DFT results

* monoclinic (P21/c) HfO2 with uncompensated vacancies on 3.12% of the O sites, clamped to the polar phase's (001) plane at +2% biaxial strain, in its own lowest orientation, Hf32O62 cell: r2SCAN (remark: not checked against measurements) calculated bandgap (counting any defect levels) 1.42 eV
* (101) surface of α-cristobalite SiO2 with a single-silanol density of 4.9 nm⁻², etch step (*O)2Si(OH)2 + HF(g) → (*O)SiF(OH)2 + *OH (HF breaking the Si-O back bond; once the site has reacted with 1 H2O), A_cell = 1.63 nm²: r2SCAN+rVV10 (remark: charges from the smooth valence density) net charge of the gas-derived atoms at the transition state from Bader analysis -0.11 e, combined Bader charge of the atoms originally in the gas phase, with the products still adsorbed -0.16 e